DFT results

Task: estimate the r²SCAN+SOC result for the (100) surface plane of tetragonal TiVW (#129) (10.8 Å thick layer).
Answer: mean density of states in a window of roughly ±0.2 eV centred on EF 1.173 states/eV per atom

Q: What does vdW-DF-cx give for triclinic ordered BaSb₀.₂₅As₀.₇₅ (#1) (remark: doubtful: it includes the strain energy of another functional's geometry)?
A: The E_form is -1.13 eV per atom.

Q: What does PBEsol+DMFT give for a (0001) thin film of Pt₂Au (film thickness ~14 Å, {111}-oriented with respect to the parent cubic axes, Ni in place of the outermost Pt)?
A: The calculated band gap is 0.00 eV.

Task: estimate the DFT-PBEsol result for the (11-20) surface of RbEuS2 (R-3m) (8.3 Å film).
Answer: ionization potential 4.16 eV